Calculated properties

When Mo-site-doped 2H-MoTe2 (P63/mmc) with an atomic ratio Ti/(Mo + Ti) of 4.17% (5.4×10²⁰ cm⁻³) (bulk van der Waals crystal, ordered neutral dopants, lattice fixed at undoped-host r2SCAN+rVV10 values, mm2 (C2v) site, without spin-orbit coupling) is calculated with TASK on r2SCAN+rVV10 geometries (remark: not checked against measurements; another form is close in energy, and other methods may prefer it), the doping-induced shift of the lowest sublevel of the split conduction band edge (majority spin) is -0.331 eV, the spectral weight of the lowest CBM-derived majority-spin level is 7 %, the ΔE on doping (2nd-lowest sublevel of the split CB edge, majority spin) is -0.035 eV, the spectral weight of level 2 (second-lowest in energy) of the split conduction band edge, majority spin is 31 %, the ΔE on doping of the third-lowest level into which the CB edge splits, majority spin is 0.012 eV and the SW of the third-lowest conduction-band-edge sublevel, majority spin is 37 %.

When C-substituted AlP (F-43m, 1.56% C occupancy on the P site, 3.8×10²⁰ cm⁻³) (neutral dopants on a regular lattice, r2SCAN cell of the dopant-free crystal, SOC off) is calculated with DFT (r2SCAN) (remark: not checked against measurements), the energy shift on doping of the lowest component of the split conduction band minimum is 0.018 eV, the spectral weight carried by the lowest level arising from the conduction-band-edge splitting is 67 %, the energy shift on doping of the second-lowest component of the split conduction band minimum is 0.061 eV and the spectral weight (split conduction band edge, 2nd-lowest level) is 33 %.

We ran TASK on r2SCAN geometries on BP (F-43m) with C on 1.56% of the B sites (6.7×10²⁰ cm⁻³) (periodic array of neutral dopants, at the undoped r2SCAN lattice, no spin-orbit coupling) (remark: not checked against measurements) and found that its energy shift on doping of the lowest component of the split conduction band minimum is -0.114 eV, its spectral weight carried by the lowest level arising from the conduction-band-edge splitting is 81 %, its energy shift on doping of the second-lowest component of the split conduction band minimum is 0.059 eV and its spectral weight (split conduction band edge, 2nd-lowest level) is 13 %.

When S-site-doped 2H-MoS2 (P63/mmc) with an atomic ratio I/(S + I) of 1% (3.7×10²⁰ cm⁻³) (layered bulk crystal, periodic neutral dopants, pristine r2SCAN+rVV10 cell, no SOC) is calculated with LAK on r2SCAN+rVV10 geometries (remark: not checked against measurements; its carriers are neither clearly free nor bound; the conduction band edge is ill-defined), the doping-induced shift of the lowest sublevel of the split conduction band edge (majority spin) is -0.196 eV, the spectral weight of the lowest CBM-derived majority-spin level is 31 %, the ΔE on doping (2nd-lowest sublevel of the split CB edge, majority spin) is 0.001 eV, the spectral weight of level 2 (second-lowest in energy) of the split conduction band edge, majority spin is 37 %, the ΔE on doping of the third-lowest level into which the CB edge splits, majority spin is 0.042 eV and the SW of the third-lowest conduction-band-edge sublevel, majority spin is 21 %.

We ran TASK on r2SCAN geometries on cubic BN (F-43m) with Se on 1.56% of the N sites (1.3×10²¹ cm⁻³) (periodic array of neutral dopants, at the undoped r2SCAN lattice, no spin-orbit coupling) (remark: not checked against measurements) and found that its energy shift on doping of the lowest component of the split conduction band minimum is -0.306 eV, its spectral weight carried by the lowest level arising from the conduction-band-edge splitting is 32 %, its energy shift on doping of the second-lowest component of the split conduction band minimum is -0.074 eV and its spectral weight (split conduction band edge, 2nd-lowest level) is 66 %.

We ran DFT (r2SCAN) on ZnTe (F-43m) with Ga on 1.56% of the Zn sites (2.8×10²⁰ cm⁻³) (periodic array of neutral dopants, at the undoped r2SCAN+rVV10 lattice, no spin-orbit coupling) (remark: not checked against measurements; its carriers are neither clearly free nor bound; the conduction band edge is ill-defined) and found that its doping-induced energy shift of the lowest sublevel of the split minority-spin conduction band minimum is -0.230 eV, its spectral weight of the lowest minority-spin CBM-derived level is 34 %, its minority-spin CB edge shift (doped − undoped), second-lowest split level is 0.072 eV and its CBM spectral weight in the second lowest of its split levels (minority spin) is 64 %.

When MgZnO2(Pmc21):Sn_Mg 12.5%, 2.6×10²¹ cm⁻³ (ordered alloy phase, periodic dopants in the neutral charge state, undoped r2SCAN lattice vectors, spin-orbit effects omitted) is calculated with DFT (r2SCAN) (remark: not checked against measurements; the host is distorted throughout the cell; the conduction band edge is ill-defined), the energy shift on doping of the lowest component of the split conduction band minimum is -1.750 eV, the spectral weight carried by the lowest level arising from the conduction-band-edge splitting is 42 %, the energy shift on doping of the second-lowest component of the split conduction band minimum is 1.019 eV and the spectral weight (split conduction band edge, 2nd-lowest level) is 51 %.

When AlN (hexagonal, P63mc) with 6.25% Te occupancy on the N site (3.0×10²¹ cm⁻³) (neutral dopants on a regular lattice, r2SCAN cell of the dopant-free crystal, SOC off) is calculated with LAK on r2SCAN geometries (remark: not checked against measurements; the structure may be peculiar to so small a cell; the conduction band edge is ill-defined), the doping-induced energy shift of the lowest sublevel of the split minority-spin conduction band minimum is -1.008 eV, the spectral weight of the lowest minority-spin CBM-derived level is 35 %, the minority-spin CB edge shift (doped − undoped), second-lowest split level is 0.576 eV and the CBM spectral weight in the second lowest of its split levels (minority spin) is 45 %.

When 3C-SiC (F-43m) containing 1.5×10²¹ cm⁻³ of substitutional Tl_C (3.12% of the C sublattice) (neutral dopants on a regular lattice, r2SCAN cell of the dopant-free crystal, SOC off) is calculated with TASK on r2SCAN geometries (remark: not checked against measurements; the conduction band edge is ill-defined), the doping-induced energy shift of the lowest sublevel of the split minority-spin conduction band minimum is -0.456 eV, the spectral weight of the lowest minority-spin CBM-derived level is 30 %, the minority-spin CB edge shift (doped − undoped), second-lowest split level is 0.240 eV and the CBM spectral weight in the second lowest of its split levels (minority spin) is 63 %.

We ran LAK on r2SCAN geometries on hexagonal SiC (4H, P6₃mc) containing 7.6×10²⁰ Se atoms/cm³ in place of 1.56% of the Si atoms (neutral dopant in a periodic supercell, quasi-cubic site with 4 C neighbors, undoped r2SCAN lattice parameters, 3m site symmetry, without SOC) (remark: not checked against measurements; another form is close in energy, and other methods may prefer it) and found that its energy shift on doping of the lowest component of the split conduction band minimum is -0.142 eV, its spectral weight carried by the lowest level arising from the conduction-band-edge splitting is 73 %, its energy shift on doping of the second-lowest component of the split conduction band minimum is 0.091 eV and its spectral weight (split conduction band edge, 2nd-lowest level) is 16 %.

We ran TASK on r2SCAN+rVV10 geometries on Mo-site-doped 2H-MoS2 (P63/mmc) with an atomic ratio Tc/(Mo + Tc) of 4.17% (7.7×10²⁰ cm⁻³) (bulk van der Waals crystal, ordered neutral dopants, lattice fixed at undoped-host r2SCAN+rVV10 values, mm2 (C2v) site, without spin-orbit coupling) (remark: not checked against measurements; another form is close in energy, and other methods may prefer it) and found that its doping-induced shift of the lowest sublevel of the split conduction band edge (majority spin) is -0.167 eV, its spectral weight of the lowest CBM-derived majority-spin level is 10 %, its ΔE on doping (2nd-lowest sublevel of the split CB edge, majority spin) is 0.007 eV and its spectral weight of level 2 (second-lowest in energy) of the split conduction band edge, majority spin is 73 %.

We ran LAK on r2SCAN geometries on R3m InGaZnO4 with 11.1% of the In atoms replaced by Pb (1.4×10²¹ cm⁻³) (non-SOC calculation, crystal with distinct Ga and Zn layers, ordered array of charge-neutral dopants, undoped lattice constants from r2SCAN) (remark: not checked against measurements; its carriers are neither clearly free nor bound; the conduction band edge is ill-defined) and found that its doping-induced shift of the lowest sublevel of the split conduction band edge (majority spin) is -0.955 eV, its spectral weight of the lowest CBM-derived majority-spin level is 50 %, its ΔE on doping (2nd-lowest sublevel of the split CB edge, majority spin) is 0.674 eV and its spectral weight of level 2 (second-lowest in energy) of the split conduction band edge, majority spin is 49 %.

We ran TASK on r2SCAN geometries on Zn-doped Ge (Fd-3m, 3.4×10²⁰ cm⁻³, 0.781 at.% substitutional Zn) (regularly spaced neutral dopants, constrained to the pristine r2SCAN cell, no SO coupling, CBM assigned to the L point) (remark: not checked against measurements) and found that its energy shift on doping of the lowest component of the split conduction band minimum is 0.034 eV, its spectral weight carried by the lowest level arising from the conduction-band-edge splitting is 74 %, its energy shift on doping of the second-lowest component of the split conduction band minimum is 0.095 eV and its spectral weight (split conduction band edge, 2nd-lowest level) is 20 %.

We ran HSE06 on r2SCAN geometries on AlN (hexagonal, P63mc) with 6.25% S occupancy on the N site (3.0×10²¹ cm⁻³) (neutral dopants on a regular lattice, r2SCAN cell of the dopant-free crystal, SOC off) (remark: not checked against measurements) and found that its doping-induced energy shift of the lowest sublevel of the split minority-spin conduction band minimum is -0.431 eV, its spectral weight of the lowest minority-spin CBM-derived level is 54 %, its minority-spin CB edge shift (doped − undoped), second-lowest split level is 0.596 eV and its CBM spectral weight in the second lowest of its split levels (minority spin) is 35 %.

We ran HSE06 on r2SCAN geometries on diamond (Fd-3m) with 3.12% of the C atoms replaced by N (5.5×10²¹ cm⁻³) (periodic doping, neutral charge state, lattice vectors held at pristine r2SCAN values, 3m symmetry at the dopant, SOC off) (remark: not checked against measurements) and found that its doping-induced energy shift of the lowest sublevel of the split minority-spin conduction band minimum is -0.543 eV, its spectral weight of the lowest minority-spin CBM-derived level is 62 %, its minority-spin CB edge shift (doped − undoped), second-lowest split level is 0.431 eV and its CBM spectral weight in the second lowest of its split levels (minority spin) is 28 %.

When GaAlAs2 (space group P-4m2) in which Mg replaces 6.25% of the Ga atoms (6.8×10²⁰ cm⁻³) (ordered alloy phase, periodic dopants in the neutral charge state, undoped r2SCAN lattice vectors, spin-orbit effects omitted) is calculated with TASK on r2SCAN geometries (remark: not checked against measurements), the energy shift on doping of the lowest component of the split conduction band minimum is 0.036 eV, the spectral weight carried by the lowest level arising from the conduction-band-edge splitting is 49 %, the energy shift on doping of the second-lowest component of the split conduction band minimum is 0.099 eV, the spectral weight (split conduction band edge, 2nd-lowest level) is 29 %, the change in energy on doping of the third-lowest component of the split conduction band edge is 0.602 eV and the spectral weight of the third-lowest level into which the conduction band edge splits is 10 %.

When β-Ga2O3 (C2/m) with Te on 4.17% of the Ga sites (1.6×10²¹ cm⁻³) (periodic array of neutral dopants, site beside 6 O, at the undoped r2SCAN lattice, site symmetry m, no spin-orbit coupling) is calculated with DFT (r2SCAN) (remark: not checked against measurements; another form is close in energy, and other methods may prefer it; the conduction band edge is ill-defined), the doping-induced shift of the lowest sublevel of the split conduction band edge (majority spin) is -2.353 eV, the spectral weight of the lowest CBM-derived majority-spin level is 21 %, the ΔE on doping (2nd-lowest sublevel of the split CB edge, majority spin) is 0.088 eV, the spectral weight of level 2 (second-lowest in energy) of the split conduction band edge, majority spin is 9 %, the ΔE on doping of the third-lowest level into which the CB edge splits, majority spin is 0.420 eV and the SW of the third-lowest conduction-band-edge sublevel, majority spin is 68 %.

We ran r2SCAN on r2SCAN+rVV10 geometries on Se-site-doped 2H-MoSe2 (P63/mmc) with an atomic ratio Si/(Se + Si) of 2.08% (6.7×10²⁰ cm⁻³) (layered bulk crystal, periodic neutral dopants, pristine r2SCAN+rVV10 cell, no SOC) (remark: not checked against measurements) and found that its energy shift on doping of the lowest component of the split conduction band minimum is -0.049 eV, its spectral weight carried by the lowest level arising from the conduction-band-edge splitting is 35 %, its energy shift on doping of the second-lowest component of the split conduction band minimum is 0.038 eV and its spectral weight (split conduction band edge, 2nd-lowest level) is 50 %.

We ran r2SCAN on r2SCAN+rVV10 geometries on S-site-doped 2H-MoS2 (P63/mmc) with an atomic ratio F/(S + F) of 2.08% (7.7×10²⁰ cm⁻³) (bulk layered material, dopants in the neutral charge state, periodically repeated, pristine-host r2SCAN+rVV10 cell, Cs (m) point symmetry at the dopant site, without SOC) (remark: not checked against measurements; another form is close in energy, and other methods may prefer it) and found that its doping-induced shift of the lowest sublevel of the split conduction band edge (majority spin) is -0.089 eV, its spectral weight of the lowest CBM-derived majority-spin level is 23 %, its ΔE on doping (2nd-lowest sublevel of the split CB edge, majority spin) is 0.013 eV, its spectral weight of level 2 (second-lowest in energy) of the split conduction band edge, majority spin is 62 %, its ΔE on doping of the third-lowest level into which the CB edge splits, majority spin is 0.166 eV and its SW of the third-lowest conduction-band-edge sublevel, majority spin is 8 %.

When wurtzite-structure CdSe (P6₃mc) with an Ga concentration of 1.1×10²¹ cm⁻³, i.e. 6.25% of the Cd replaced (without spin-orbit coupling, r2SCAN+rVV10 cell size and shape kept as before doping, periodically spaced neutral dopants) is calculated with TASK on r2SCAN geometries (remark: not checked against measurements; its carriers are neither clearly free nor bound; the conduction band edge is ill-defined), the energy shift on doping of the lowest component of the split conduction band minimum is -0.417 eV, the spectral weight carried by the lowest level arising from the conduction-band-edge splitting is 73 %, the energy shift on doping of the second-lowest component of the split conduction band minimum is 0.611 eV and the spectral weight (split conduction band edge, 2nd-lowest level) is 24 %.

When AlSb (F-43m) with C on 3.12% of the Al sites (5.4×10²⁰ cm⁻³) (periodic array of neutral dopants, at the undoped r2SCAN+rVV10 lattice, no spin-orbit coupling) is calculated with HSE06 on r2SCAN geometries (remark: not checked against measurements), the doping-induced shift of the lowest sublevel of the split conduction band edge (majority spin) is -0.028 eV, the spectral weight of the lowest CBM-derived majority-spin level is 78 %, the ΔE on doping (2nd-lowest sublevel of the split CB edge, majority spin) is 0.163 eV and the spectral weight of level 2 (second-lowest in energy) of the split conduction band edge, majority spin is 15 %.

We ran LAK on r2SCAN geometries on cubic ZnS:In (F-43m) with In_Zn on 3.12% of Zn sites, 8.0×10²⁰ cm⁻³ (neutral dopants on a regular lattice, r2SCAN cell of the dopant-free crystal, SOC off) (remark: not checked against measurements; the conduction band edge is ill-defined) and found that its doping-induced shift of the lowest sublevel of the split conduction band edge (majority spin) is -0.715 eV, its spectral weight of the lowest CBM-derived majority-spin level is 36 %, its ΔE on doping (2nd-lowest sublevel of the split CB edge, majority spin) is 0.212 eV and its spectral weight of level 2 (second-lowest in energy) of the split conduction band edge, majority spin is 63 %.

We ran TASK on r2SCAN geometries on cubic SrTiO3 (Pm-3m) containing 1.0×10²¹ cm⁻³ substitutional Hf on Ti sites (6.25% site fraction) (neutral dopants on a regular lattice, r2SCAN cell of the dopant-free crystal, SOC off) (remark: not checked against measurements; forms that distort the whole host were lower) and found that its energy shift on doping of the lowest component of the split conduction band minimum is 0.044 eV, its spectral weight carried by the lowest level arising from the conduction-band-edge splitting is 82 %, its energy shift on doping of the second-lowest component of the split conduction band minimum is 0.258 eV and its spectral weight (split conduction band edge, 2nd-lowest level) is 16 %.

When Zn2SnO4 (P4122) with 25% Ce substitution for Sn (3.1×10²¹ cm⁻³) (neutral dopants on a regular lattice, r2SCAN cell of the dopant-free crystal, SOC off) is calculated with TASK on r2SCAN geometries (remark: not checked against measurements), the energy shift on doping of the lowest component of the split conduction band minimum is 0.304 eV, the spectral weight carried by the lowest level arising from the conduction-band-edge splitting is 52 %, the energy shift on doping of the second-lowest component of the split conduction band minimum is 0.534 eV and the spectral weight (split conduction band edge, 2nd-lowest level) is 29 %.